Simulation summary

compound, space group, case, method, result
IrRh2Pt, I-4m2, -, r2SCAN meta-GGA, min. optical phonon freq. at Γ (imag. as negative) 143.2 cm^-1
tetragonal intermetallic TiNb₂Al, "P4₂/mmc, No. 131", -, HSEsol, calculated E_gap 0.0 eV
YPd5Sn, P4/mmm, -, PET-OMAD-S (machine-learned potential), arithmetic mean of the Voigt and Reuss shear moduli 48.05 GPa; polycrystalline Young's modulus (Hill) 128.8 GPa; elastic modulus C11 179.5 GPa; elastic modulus C12 110.3 GPa; elastic modulus C13 114.3 GPa; elastic modulus C33 175.6 GPa
Hf3TiC4, Pm-3m, -, DFT (PBEsol), E_f -0.9 eV/atom
orthorhombic intermetallic MoRu₃RhAl₃, "Amm2, No. 38", -, MACE-MPA-0 (machine-learned potential), compression modulus 235 GPa
monoclinic AgCdGaSe₃ (silver cadmium gallium selenide), "Cm, No. 8", -, r2SCAN meta-GGA, avg. NN distance at the Ga site (4 neighbors) 2.444 Å
rhombohedral titanium nitride bromide, "R-3m, No. 166", "ε = -3% along [11-20], all other strain components zero", optB88-vdW, calculated E_gap 0.5 eV
Sc2TeS, R-3m, -, DFT (PBEsol), ρ(300 K) 56 uOhm cm
monoclinic H1 Se2 Y1, "P2₁/m, No. 11", -, vdW-DF2, orientationally averaged effective hole mass (harmonic average) 0.661 m₀
orthorhombic Mo₂Sn₃Sb (molybdenum tin antimonide), "Fmm2, No. 42", -, SOGGA11, density of electronic states g(E) within roughly 0.2 eV on either side of the Fermi level 0.508 states/eV per atom
cubic Sc₆Sn₂O (scandium tin oxide), "Fm-3m, No. 225", -, r2SCAN meta-GGA, density of electronic states g(E) within roughly 0.2 eV on either side of the Fermi level 1.257 states/eV per atom
tetragonal As1 Br1 Zn2, "I-42d, No. 122", -, r2SCAN meta-GGA, lattice parameter a 5.800 Å; length of lattice vector c 11.86 Å; D_calc 4.757 g/cm^3; average nearest-neighbour interatomic distance 2.452 Å; average bond length from Br to its 4 closest atoms 2.726 Å
Ra2CdSeO6, Fm-3m, on the lattice of Ra2ZnSeO6, MGGAC, calculated E_gap 1.1 eV
orthorhombic intermetallic Mo₄CuPt₃, "Amm2, No. 38", -, HSE06 hybrid DFT, E_f -0.2 eV/atom
cubic intermetallic TiCu₂, "Fd-3m, No. 227", -, EAM (force field), volume per atom 14 Å^3/atom
cubic Rb₂MgHgF₆ (rubidium magnesium mercury fluoride), "Fm-3m, No. 225", -, mBEEF, calculated Eg^dir 3.708 eV